| Formula | Symmetry | Case | Method | Remark | Result |
|---|---|---|---|---|---|
| stannite Cu2CdGeTe4 | - | nickel incorporated on the cadmium sublattice, 1/4 substitution | HSE06 | doubtful: the moment doesn't fit the electron count, so bands are partly filled on this k-mesh | calculated electronic gap between occupied and empty levels 0.000 eV; net μ_spin per cell 1.448 Bohr magnetons; highest spin moment of any atom 1.015 Bohr magnetons |
| orthorhombic Hg3Zn2Te5 | F222 | cadmium incorporated on the zinc sublattice, 1/6 substitution | GGA-PBEsol | - | calculated electronic gap between occupied and empty levels 0.000 eV |
| rock-salt GaN | Fm-3m | Cd substituting for Ga, 1 in 27 | DD-RSH-CAM | - | calculated electronic gap between occupied and empty levels 0.000 eV |
| monoclinic MoInO4 | P21/c | - | r2SCANh | - | calculated electronic gap between occupied and empty levels 1.387 eV; highest spin moment of any atom 0.573 Bohr magnetons |
| rhombohedral Ga4P3As | R3m | silicon incorporated on the gallium sublattice (site 6 of 8), 1/24 substitution | HSE06 | - | calculated electronic gap between occupied and empty levels 0.000 eV |
| monoclinic In3PAsSb | Pm | - | LDA | - | calculated electronic gap between occupied and empty levels 0.000 eV |
| monoclinic Mo4SSeTe6 | Cm | neutral tellurium on the molybdenum site (site 3 of 4), cell size N_atoms = 24 | HSE06 | doubtful: the run may have ended in a false, metastable or unconverged electronic or spin state | calculated electronic gap between occupied and empty levels 0.000 eV |
| monoclinic SrZrGe2O7 | C2 | aluminum incorporated on the germanium sublattice, 1/6 substitution | LC-ωPBE | - | calculated electronic gap between occupied and empty levels 7.980 eV; net μ_spin per cell 1 Bohr magnetons; highest spin moment of any atom 0.791 Bohr magnetons |